DFT results

According to PBEsol+SOC, FeCo2Ni5 (space group Cmmm) has a mean density of states in a window of roughly ±0.4 eV centred on EF of 1.213 states/eV per atom, a largest single-site spin moment (m_max) of 2.646 μB and a magnitude of the largest atomic orbital magnetic moment of 0.088 μB.
According to r2SCAN, a neutral Pd-on-Sc antisite (site 1 of 3) in Sc5PdNi4 (space group P4/mmm) (40-atom cell) has a mean density of states in a window of roughly ±0.4 eV centred on EF of 0.637 states/eV per atom.
At the r²SCAN+rVV10 level, a Mg_In center (site 1 of 3) in Pt3In2 (space group P63/mmc) (1 in 16) shows a mean density of states in a window of roughly ±0.4 eV centred on EF of 0.244 states/eV per atom.
At the PBEsol level, a Hf_Sc center (next to 3 In, 3 Sb and 2 Sc) in Sc10In3Sb3 (space group P-62m) (1 in 20) shows a mean density of states in a window of roughly ±0.4 eV centred on EF of 0.860 states/eV per atom.
According to HSE06, MgNi4P2 (space group P42/mnm) has a mean density of states in a window of roughly ±0.4 eV centred on EF of 0.370 states/eV per atom.
According to rev-vdW-DF2, ZrTi2Te6 (space group P-31m) has a mean density of states in a window of roughly ±0.4 eV centred on EF of 0.514 states/eV per atom, a GH of 21.66 GPa, an E_VRH of 53.52 GPa, a second-order elastic constant C11 of 75.99 GPa, a second-order elastic constant C12 of 20.88 GPa and a second-order elastic constant C13 of 17.04 GPa.
At the PBEsol level, a Ti_i^0 center in Ti6N2O (space group P-31m) (27-atom cell) shows a mean density of states in a window of roughly ±0.4 eV centred on EF of 0.697 states/eV per atom.
At the r2SCAN level, TaCo3 (space group P63/mmc) shows a mean density of states in a window of roughly ±0.4 eV centred on EF of 0.863 states/eV per atom.
At the r²SCAN+SOC level, a Sr_Ba center in Ba2Pd4CuSn3 (space group P-4m2) (1 in 8) shows a mean density of states in a window of roughly ±0.4 eV centred on EF of 0.539 states/eV per atom.
According to PBEsol, a vanadium-on-nickel substitution in D019 Ni3In (1 in 18) has a mean density of states in a window of roughly ±0.4 eV centred on EF of 1.010 states/eV per atom, a net spin magnetization integrated over the cell of 0.000 μB and a largest single-site spin moment (m_max) of 0.000 μB.
According to HSE06, an Al_Si center (4-fold site) in La2Au4GaSi3 (space group C222) (1 in 9) has a mean density of states in a window of roughly ±0.4 eV centred on EF of 0.273 states/eV per atom.
At the mBEEF level, a Bi_Mo center in MoAl5 (space group P6322) (1 in 8) shows a mean density of states in a window of roughly ±0.4 eV centred on EF of 0.304 states/eV per atom.